When monoclinic BrCuI (space group P2₁/c) is calculated with r²SCAN+U+rVV10, the CIELAB lightness L* is 63, the CIELAB a* (+ red, − green) is -1, the CIELAB yellow-blue coordinate b* is 5 and the chroma in the CIE L*a*b* colour space is 5.